Computed values

Zn substituting for In in ordered In0.5Al0.5P (I-42d) (1/8 substitution) was studied in vdW-DF3-opt2, where its substitution energy equals 0.73 eV.
Within DFT-PBEsol, Ga substituting for Al in Mg3ZnAl3 intermetallic (P63/m) (1/12 substitution) is found to have a substitution energy of -0.18 eV.
Within DFT-r2SCAN, Co substituting for Zr in cubic BaZrO3 (Pm-3m) (1 in 8) (remark: doubtful) is found to have a substitution energy of 9.49 eV.
Hf substituting for Sc in MgScRhIn3 (Pmma) (1 in 4) was studied in MS-B86bl (remark: doubtful: it includes the strain energy of another functional's geometry), where its substitution energy equals 1.20 eV.
Pb substituting for Pd (site 2 of 2) in D022 Pd3In (1/24 substitution) was studied in PET-OMat-S (machine-learned potential), where its substitution energy equals 1.06 eV.
Ga substituting for Sn in Zr5ZnSn3 intermetallic (P63/mcm) (1/12 substitution) was studied in DFT-HSE06 (remark: doubtful: it includes the strain energy of another functional's geometry), where its substitution energy equals 0.43 eV.
Within DFT-r2SCAN, Tl substituting for Ge in TiRuFeGe (titanium ruthenium iron germanide) (F-43m) (1/8 substitution) is found to have a substitution energy of 2.90 eV.
Within DFT-PBEsol, Ni substituting for Ru in Ta2RuCo5 (Cmmm) (1 in 4) is found to have a substitution energy of -0.36 eV.
Within PET-OMAD-S (machine-learned potential), In substituting for Zn in Ir2Zn2Ga intermetallic (P4/mbm) (1/12 substitution) is found to have a substitution energy of 0.06 eV.
S substituting for O in Ba2ScZrO6 (Fm-3m) (1 in 18) was studied in DFT-PBEsol, where its substitution energy equals 2.99 eV.
Within r2SCAN+rVV10, Mg substituting for Al (next to 2 P and 2 Sb) in Al3PAsSb (C2221) (1 in 12) (remark: doubtful: it includes the strain energy of another functional's geometry) is found to have a substitution energy of 0.80 eV.
Hg substituting for Cu in stannite Cu2CdSnS4 (1/8 substitution) was studied in DFT-r2SCAN, where its substitution energy equals 1.42 eV.
Sb substituting for Si (site 3 of 10) in Si5C (Cm) (1/30 substitution) was studied in DFT-HSE06 (remark: doubtful: it includes the strain energy of another functional's geometry), where its substitution energy equals 1.82 eV.
Within DFT (LDA), Bi substituting for Sb in Pd5Cu2Sb (palladium copper antimonide) (Fmmm) (1/4 substitution) (remark: doubtful: it includes the strain energy of another functional's geometry) is found to have a substitution energy of 0.94 eV.
Within DFT-r2SCAN, Mo substituting for Cr in Cr2Pd9Zn intermetallic (P4/mmm) (1/8 substitution) (remark: not the ground state; doubtful: it includes the strain energy of another functional's geometry) is found to have a substitution energy of -0.30 eV.
Ni substituting for Pd in SrCa2Pd2 intermetallic (P4/mbm) (1/12 substitution) was studied in DFT-HSE06, where its substitution energy equals 1.72 eV.
Within r2SCAN+rVV10+SOC, Pb substituting for Ga (site 3 of 3) in Ba2MgGa4Al3 intermetallic (C222) (1/12 substitution) (remark: doubtful: it includes the strain energy of another functional's geometry) is found to have a substitution energy of 0.06 eV.
Au substituting for Ti in Ti2Ag intermetallic (I4/mmm) (1/18 substitution) was studied in r2SCAN+SOC (remark: doubtful: it includes the strain energy of another functional's geometry), where its substitution energy equals -0.21 eV.
Bi substituting for S (next to 4 Cd) in ordered Cd0.5Hg0.5S (P3m1) (1/16 substitution) was studied in DFT-r2SCAN, where its substitution energy equals 3.11 eV.
Ir substituting for vanadium in A15 V3Co (1/24 substitution) was studied in r2SCAN+rVV10+SOC (remark: doubtful: it includes the strain energy of another functional's geometry), where its substitution energy equals -0.68 eV.
V substituting for Nb in B-Nb2O5 (C2/c) (1 in 8) was studied in mBEEF (remark: doubtful: it includes the strain energy of another functional's geometry), where its substitution energy equals 1.99 eV.
Sn substituting for Mg in MgRhSb (F-43m) (1 in 8) was studied in AM05 (remark: doubtful: it includes the strain energy of another functional's geometry), where its substitution energy equals 0.02 eV.
Se substituting for P (next to 6 Hf and 3 Os) in HfOsP (hafnium osmium phosphide) (P31m) (1/9 substitution) was studied in SCAN+rVV10 (remark: doubtful: it includes the strain energy of another functional's geometry), where its substitution energy equals 2.03 eV.
Within DFT-r2SCAN, Li substituting for Au (12-fold site) in Au7Cu2 (P-62m) (1 in 21) is found to have a substitution energy of -1.29 eV.
P substituting for Se (site 2 of 3) in ordered BaSe1.5S0.5 (P1) (1/18 substitution) was studied in MACE-MPA-0 (machine-learned potential), where its substitution energy equals 0.84 eV.
Bi substituting for Se in MgTl2SiSe4 (I-42m) (1/16 substitution) was studied in PET-OMat-S+D3(BJ) (machine-learned potential), where its substitution energy equals 2.35 eV.
Within SCAN+rVV10, Sc substituting for Hf in HfTe5 (hafnium telluride) (Cmcm) (1/6 substitution) (remark: doubtful) is found to have a substitution energy of -0.48 eV.
Within PET-OMat-S (machine-learned potential), Pb substituting for Ca in CaCu3Se3 (calcium copper selenide) (R-3) (1/4 substitution) is found to have a substitution energy of 3.02 eV.
Si substituting for Ge in Fe2AlGe (iron aluminum germanide) (Fm-3m) (1/8 substitution) was studied in DFT-r2SCAN, where its substitution energy equals -1.08 eV.
Within vdW-DF2, Cu substituting for Zn (3-fold site) in MgZn2WO6 (magnesium zinc tungsten oxide) (R3) (1/8 substitution) (remark: doubtful: it includes the strain energy of another functional's geometry) is found to have a substitution energy of 2.33 eV.
Within DFT-HSE06, Cr substituting for Al in AlN (aluminum nitride) (Fm-3m) (1/27 substitution) (remark: doubtful: it includes the strain energy of another functional's geometry) is found to have a substitution energy of 1.24 eV.
Within DFT-PBEsol, Mg substituting for W in WPt2 intermetallic (Immm) (1/9 substitution) is found to have a substitution energy of -0.32 eV.